First-principles data

alpha-cristobalite SiO₂(101) with mixed OSiMe3/OH termination (2.4 and 2.4 groups/nm², respectively), band of the O-H stretch of OH bonded to Si (2 modes per cell) at the reacting site before the step O-H* + HfCl4 → O-HfCl3* + HCl, supercell cross-section 1.6 nm²; r2SCAN+rVV10 (remark: one of several forms of this termination); ⟨d⟩ of the stretching bonds 0.963 Å; Cartesian spring constant between the bonded atoms along the internuclear axis 49.4 eV/Å²